Q: What does BEEF-vdW on rescaled rev-vdW-DF2 geometries give for P in place of one Ru atom 1.3 Å below the Al-terminated RuAl(100) surface (remark: the same calculation in rev-vdW-DF2 missed its lab check on pure metals; run without spin, though it may be magnetic; metastable, as the impurity lies over 1 eV lower away from the site)?
A: The formation energy of substitutional P at the Ru site relative to PH$_{3}$(g) − 3/2 H$_{2}$(g) and Ru(s) is 1.47 eV and the segregation energy relative to the equivalent site 4.3 Å below the surface (negative if this site is favored) is 0.52 eV.